DFT results

With ωB97X-D3(BJ), we obtain for gaseous Ti(NMe2)(OH)3⁺ (doublet, cation of: (dimethylamido)trihydroxotitanium) a ZPE of 3.262 eV.
Calculations on the reaction [C5H7O2]* + HfCp2Cl2 → Cl* + [C5H7O2]Hf(C5H5)2Cl* (HfCp2Cl2 = dichlorobis(cyclopentadienyl)hafnium) at a full inhibitor layer of acetylacetone (enol) (bound by Hacac → C5H7O2* + ½ H2; 2.5 per nm²), less one molecule per cell, on bare Ru(0001) (1.57 nm² cell, gas at 10 Pa) with transition-state theory on rev-vdW-DF2//r2SCAN+rVV10 (remark: not checked against measurements; the product can fall back, so it assumes a further step that takes 1 s; with estimated vibrations) yield a common logarithm of the net per-site reaction rate in s⁻¹ at 150 °C, competition from other reactions ignored of -1.0, a common logarithm of the net per-site reaction rate in s⁻¹ at 250 °C, competition from other reactions ignored of -3.6 and a common logarithm of the net per-site reaction rate in s⁻¹ at 350 °C, competition from other reactions ignored of -5.3.
Calculations on a pair of neutral Sr atoms in vacuum (lowest electronic state found, relative to the separate atoms) with scalar-relativistic r2SCAN (remark: not checked against measurements) yield a two-body interaction energy at 2.2 Å separation of 4.450 eV, a two-body interaction energy at 2.4 Å separation of 2.763 eV, a two-body interaction energy at 2.6 Å separation of 1.837 eV, a two-body interaction energy at 2.8 Å separation of 1.308 eV, a two-body interaction energy at 3 Å separation of 0.921 eV and a two-body interaction energy at 3.25 Å separation of 0.496 eV.
With rev-vdW-DF2//r2SCAN+rVV10, we obtain for AsH3 on the clean bixbyite Y2O3(111) surface (coverage 0.52 per nm², intact) (remark: not checked against measurements; at best metastable, as a reacted form is lower in r2SCAN+rVV10) an energy of adsorption, negative when adsorption is favorable of -0.48 eV.
With rev-vdW-DF2, we obtain for CH2CC adsorbed on the Mo(111) surface a closest C(ads)–Mo(surf) contact of 2.13 Å, an adsorbate C–C bond length of 1.44 Å and a d_C–H of the adsorbed species of 1.10 Å.
Calculations on an O atom (bonded to 1 In and 3 Zn at 1.95 to 2.09 Å) in amorphous In-Zn-O with In:Zn = 1:3 (defect-free, quenched sample 3) with r2SCAN (remark: such values missed their lab check; a learned potential made the glass) yield a ¹⁷O quadrupole coupling C_Q (eQV_zz/h) of 1.92 MHz and a η_Q of 0.52.
Calculations on C substituting for P at an intrinsic stacking fault (ISF) on (111) in InP [F-43m, No. 216] (charge -1, relative to its site in the bulk on the polar fault's lower-energy side) with PBEsol on rescaled r2SCAN geometries (VASP) (remark: not checked against measurements; uncertain by about 0.005 eV from the potential step across the fault) yield a relative defect energy ΔE at a hexagonal (h) site 0.4 Å from the fault mid-plane towards the anion-polar face of 0.035 eV, a site energy at 3.0 Å from the fault center toward the cation face (hexagonal stacking) of 0.038 eV and a site energy at 3.9 Å from the fault center toward the anion face (cubic stacking) of 0.011 eV.
With PBEsol, we obtain for Gd,Ga-codoped polar orthorhombic (Pca2_1) ZrO2 with Gd on 3.12% and Ga on 3.12% of the cation sites and compensating vacancies on 1.56% of the O sites (stress-free, one quasi-random Zr30GdGaO63 cell, uniform polarization reversal through the tetragonal structure) (remark: not checked against measurements) a total energy change on polarization reversal with the dopant configuration frozen of 17.9 meV per formula unit and a c-axis spontaneous polarization, half the polarization change on switching of 43.3 μC cm⁻².
Calculations on the gas-phase oxidative addition Ir(acac)(CO) + CH3OH → IrH(CH3O)(acac)(CO) (acac: acetylacetonate) with PW6B95-D3(BJ)//ωB97X-D3(BJ) (remark: the same calculation in ωB97M-V missed its lab check on transition metals' reaction enthalpies) yield a ΔH_r(T = 298 K) of -112.5 kJ mol⁻¹.
With r2SCAN-D4//ωB97X-D3(BJ), we obtain for the gas-phase dissociation B(vinyl)2 → B(vinyl) + C2H3 (remark: not checked against measurements) a BDE at 0 K of 4.49 eV.
With HSE06-D3(BJ)//r2SCAN+rVV10 with a CCSD(T) cluster correction, we obtain for the etch step (*Si)SiF3 + HF(g) + H2O(g) → *SiH + H2O(g) + SiF4(g) (HF breaking the last Si-Si back bond, with H2O as the proton's relay; once the site has reacted with 2 HF) on Si(111), with one H on each top Si atom (1.15 nm² cell) (remark: not checked against measurements; the product probably lies well above its usual form) a ΔE_rxn (separated reactants → separated products) of -1.01 eV.
With PBEsol, we obtain for the Si adatom on Ru/Si-terminated CsCl-type RuSi(211) (ideal cut) (remark: not checked against measurements; this ideal face wouldn't be stable in equilibrium) an effective energy of formation at 300 °C with respect to the bulk stoichiometric crystal of -0.71 eV.
Calculations on the densely packed step exposing a triangular microfacet (step B) on the (111) facet of NiSi2 (fluorite structure, unreconstructed, terrace ending in a whole Si-Ni-Si layer, one layer high, from the vicinal (331) surface with terraces 7.7 Å wide, second lowest-energy edge termination in PBEsol at midway chemical potentials, whose least coordinated atom is Ni with 4 neighbours, with 1 fewer Si atom per period than the crystal and its terraces would have) with PBEsol (remark: such dipoles came out smaller than the few measured ones) yield a step dipole per period along the edge (positive values lower the work function) of -0.128 D.
Calculations on Pb substituting for Ir at an intrinsic stacking fault (ISF) on (111) in Ir [Fm-3m, No. 225] with r2SCAN (remark: not checked against measurements) yield a ΔE_seg (site adjacent to the fault plane, nearest position, negative = segregation favored) of -0.305 eV.
Calculations on CoSi2 [Fm-3m, No. 225] (fluorite-type structure, under a constant hydrostatic pressure of 4 GPa, in tension along [111], other stresses relaxed, stress and strain counted from the hydrostatic state) with r2SCAN (remark: the structure may change to another form before the highest stress; past the first instability in r2SCAN) yield a lateral strain ε_lat normal to the plane containing the load axis and [1-10] at 25% longitudinal tensile strain of -5.7 %, a lateral strain ε_lat normal to the plane containing the load axis and [1-10] at 27.5% longitudinal tensile strain of -6.1 %, a lateral strain ε_lat normal to the plane containing the load axis and [1-10] at 30% longitudinal tensile strain of -6.5 %, a lateral strain ε_lat normal to the plane containing the load axis and [1-10] at 32.5% longitudinal tensile strain of -7.0 %, a lateral strain ε_lat normal to the plane containing the load axis and [1-10] at 35% longitudinal tensile strain of -7.6 % and a lateral strain ε_lat normal to the plane containing the load axis and [1-10] at 37.5% longitudinal tensile strain of -8.5 %.
Calculations on a free pair of neutral barium and rhenium atoms (lowest electronic state found, spin-unrestricted) with scalar-relativistic MP2 (remark: unlike r2SCAN's) yield a N↑ − N↓ at 2 Å separation of 1.